Computed values

formula, space group, case, theory, remark, result
Sc3Ir2CoSn3, P-62m, -, PBEsol, -, DOS near EF (about ±0.4 eV) 0.596 states/eV per atom; highest spin moment of any atom 0.000 Bohr magnetons
ZrMo2N3, "P6_3/mcm, No. 193", "neutral nitrogen monovacancy, 36-atom supercell", SCAN+rVV10, -, DOS near EF (about ±0.4 eV) 0.448 states/eV per atom
Zr2AuC, "P6_3/mmc, No. 194", -, OFR2, -, DOS near EF (about ±0.4 eV) 0.706 states/eV per atom
Sc6PAs5, "C2/m, No. 12", "tellurium on the arsenic site (site 3 of 3), 1-in-20 replacement", HSE06, -, DOS near EF (about ±0.4 eV) 0.100 states/eV per atom
HfV6P4, "P-6m2, No. 187", -, TASK, -, DOS near EF (about ±0.4 eV) 0.754 states/eV per atom
Zr2PtGe2, P4/mbm, "neutral Zr vacancy, 30-atom cell", PBEsol, "doubtful: the average over energy may be far from the value at the Fermi level itself, and can even change the other way", DOS near EF (about ±0.4 eV) 0.474 states/eV per atom
Sc4Ru3In, P4/mmm, "neutral In vacancy, 32-atom cell", r2SCAN, -, DOS near EF (about ±0.4 eV) 0.545 states/eV per atom
Mg3Co4Si4, I-43m, -, optB88-vdW, -, DOS near EF (about ±0.4 eV) 0.414 states/eV per atom